Compound; Symmetry; Case; Theory; Remark; Result
Be2H3BO5; P1; -; rVV10; doubtful; harmonic mean of the directional hole effective masses 3.403 m_0
Rb2KNb3O9; P3m1; -; DFT (r2SCAN); doubtful; harmonic mean of the directional hole effective masses 1.736 m_0
ScAlAs2S8; P-4; -; DFT (PBEsol); doubtful; harmonic mean of the directional hole effective masses 1.862 m_0
CsRb2Mg12As9; Cmmm; -; DFT (PBEsol); -; "harmonic mean of the directional hole effective masses 0.794 m_0; ΔH_mix relative to CsMg4As3 (P4/mmm) and RbMg4As3 (P4/mmm) 0.558 meV atom⁻¹"
Pb2Sn2S3Te; P-1; -; hybrid DFT (HSE06); doubtful; harmonic mean of the directional hole effective masses 0.094 m_0
Cs3RbBi4H4; P1; -; MS-PBEl; -; harmonic mean of the directional hole effective masses 0.505 m_0
NiO2; P63mc; sheet, 4 layers; r2SCAN+D3(BJ); doubtful: two programs disagree under rVV10; harmonic mean of the directional hole effective masses 2.824 m_0
Be3HgS4; P-43m; -; DFT (PBEsol); -; "harmonic mean of the directional hole effective masses 0.542 m_0; arithmetic mean of the Voigt and Reuss shear moduli 39.99 GPa; aggregate Young's modulus Y (VRH) 103.9 GPa; C11 126.3 GPa; C12 66.07 GPa; C44 48.35 GPa"